| compound | space group | theory | result |
|---|---|---|---|
| Ca3Au4Zn4 | Immm | r²SCAN | mean Bader basin volume (Ca) 14.2 Å³; mean Bader basin volume (Au) 29.7 Å³; mean Bader basin volume (Zn) 17.8 Å³ |
| NaCdCrCl6 | P-31c | r²SCAN+U+rVV10 | mean Bader basin volume (Na) 9.3 Å³; mean Bader basin volume (Cd) 15.8 Å³; mean Bader basin volume (Cr) 9.1 Å³; mean Bader basin volume (Cl) 29.4 Å³ |
| CoRh4Al5 | P4/mmm | r²SCAN | mean Bader basin volume (Co) 17.9 Å³; mean Bader basin volume (Rh) 21.3 Å³; mean Bader basin volume (Al) 5.1 Å³ |
| Ti4OS8Cl6 | C2/c | r²SCAN+rVV10 | mean Bader basin volume (Ti) 8.5 Å³; mean Bader basin volume (O) 9.9 Å³; mean Bader basin volume (S) 25.9 Å³; mean Bader basin volume (Cl) 31.3 Å³ |
| C15H12N2OS | P-1 | r²SCAN+rVV10 | mean Bader basin volume (C) 10.1 Å³; mean Bader basin volume (H) 6.0 Å³; mean Bader basin volume (O) 16.8 Å³; mean Bader basin volume (N) 11.7 Å³; mean Bader basin volume (S) 29.4 Å³ |
| LaAg5Se4 | Immm | r²SCAN | mean Bader basin volume (Ag) 22.3 Å³; mean Bader basin volume (La) 21.8 Å³; mean Bader basin volume (Se) 27.7 Å³ |
| LaBiCl6 | C2/m | r²SCAN+rVV10 | mean Bader basin volume (La) 21.1 Å³; mean Bader basin volume (Bi) 20.1 Å³; mean Bader basin volume (Cl) 33.9 Å³ |
| IrP2O7 | P-1 | r²SCAN | mean Bader basin volume (Ir) 12.0 Å³; mean Bader basin volume (P) 2.8 Å³; mean Bader basin volume (O) 14.8 Å³ |
| La8As3Se5 | R-3m | r²SCAN+rVV10 | mean Bader basin volume (La) 23.3 Å³; mean Bader basin volume (As) 34.6 Å³; mean Bader basin volume (Se) 33.6 Å³ |
| Sr3Pd6PtB2 | R-3m | r²SCAN | mean Bader basin volume (Sr) 17.6 Å³; mean Bader basin volume (Pd) 19.3 Å³; mean Bader basin volume (Pt) 26.1 Å³; mean Bader basin volume (B) 7.6 Å³ |
| Ca3NbAs3O | Pnma | r²SCAN | mean Bader basin volume (Ca) 14.4 Å³; mean Bader basin volume (Nb) 16.2 Å³; mean Bader basin volume (As) 39.8 Å³; mean Bader basin volume (O) 17.2 Å³ |
| C12H12Br2CuN2 | C2/c | r²SCAN+rVV10 | mean Bader basin volume (N) 12.9 Å³; mean Bader basin volume (H) 6.1 Å³; mean Bader basin volume (Cu) 11.5 Å³; mean Bader basin volume (C) 9.9 Å³; mean Bader basin volume (Br) 36.7 Å³ |
| C7H16F3NO3S | P-1 | r²SCAN+rVV10 | mean Bader basin volume (C) 8.1 Å³; mean Bader basin volume (H) 6.3 Å³; mean Bader basin volume (O) 18.4 Å³; mean Bader basin volume (N) 10.0 Å³; mean Bader basin volume (S) 4.8 Å³; mean Bader basin volume (F) 15.4 Å³ |
| LaIrPtP2 | P4/nmm | r²SCAN | mean Bader basin volume (La) 19.3 Å³; mean Bader basin volume (Ir) 18.7 Å³; mean Bader basin volume (Pt) 19.4 Å³; mean Bader basin volume (P) 15.1 Å³ |
| SrZnAsI | R-3m | r²SCAN+rVV10 | mean Bader basin volume (Sr) 19.2 Å³; mean Bader basin volume (Zn) 16.2 Å³; mean Bader basin volume (As) 31.9 Å³; mean Bader basin volume (I) 50.3 Å³ |
| Sr6CaH12 | R-3 | r²SCAN | mean Bader basin volume (Sr) 21.8 Å³; mean Bader basin volume (Ca) 16.4 Å³; mean Bader basin volume (H) 15.9 Å³ |
| La5In3S | P-1 | r²SCAN | mean Bader basin volume (La) 26.9 Å³; mean Bader basin volume (In) 40.5 Å³; mean Bader basin volume (S) 25.3 Å³ |
| Fe3Ge2 | R-3m | r²SCAN | mean Bader basin volume (Fe) 11.3 Å³; mean Bader basin volume (Ge) 17.5 Å³ |
| HgBe2In2Cl6 | P-1 | r²SCAN+rVV10 | mean Bader basin volume (Hg) 35.5 Å³; mean Bader basin volume (Be) 1.8 Å³; mean Bader basin volume (In) 28.0 Å³; mean Bader basin volume (Cl) 29.7 Å³ |
| CsU2O6 | Imma | r²SCAN+U | mean Bader basin volume (Cs) 41.9 Å³; mean Bader basin volume (U) 14.9 Å³; mean Bader basin volume (O) 17.2 Å³ |
| RbMgAlF6 | Imma | r²SCAN | mean Bader basin volume (Rb) 28.7 Å³; mean Bader basin volume (Mg) 4.4 Å³; mean Bader basin volume (Al) 3.0 Å³; mean Bader basin volume (F) 14.6 Å³ |
| MnVS4 | C2/m | r²SCAN+rVV10 | mean Bader basin volume (Mn) 8.9 Å³; mean Bader basin volume (V) 8.8 Å³; mean Bader basin volume (S) 22.4 Å³ |
| CrTiVTe4 | Cm | r²SCAN | mean Bader basin volume (Cr) 12.8 Å³; mean Bader basin volume (Ti) 11.8 Å³; mean Bader basin volume (V) 12.7 Å³; mean Bader basin volume (Te) 35.0 Å³ |
| RbSb(CO3)2 | C2/c | r²SCAN | mean Bader basin volume (Rb) 27.1 Å³; mean Bader basin volume (Sb) 19.5 Å³; mean Bader basin volume (C) 3.3 Å³; mean Bader basin volume (O) 16.5 Å³ |